| crystal | case | functional | remark | change in phosphorus 2p binding energy from its perfect-crystal value [eV] | initial-state component of the phosphorus 2p XPS chemical shift, referenced to the defect-free host [eV] | final-state contribution to the P 2p core-level shift relative to the perfect crystal [eV] |
|---|---|---|---|---|---|---|
| 3C-GaP | Si_Ga-V_Ga associate, charge -2, atom: P with 3 Ga at 2.31 to 2.32 Å, 2.1 Å from the defect | r2SCAN ΔSCF | such values missed their lab check, which had only other elements; one k-point can split like atoms by about 0.3 eV | -1.43 | -1.42 | -0.01 |